r2SCAN+U gives NaLiMnO3 [C2/m] a field gradient Vzz (Li) of 0.25 ×10²¹ V/m², a field gradient's asymmetry (Li) of 0.39, a quadrupole coupling size (Li) of 0.243 MHz, a highest NQR line (Li) of 0.125 MHz, a field gradient Vzz (Mn) of 1.79 ×10²¹ V/m² and a field gradient's asymmetry (Mn) of 0.16.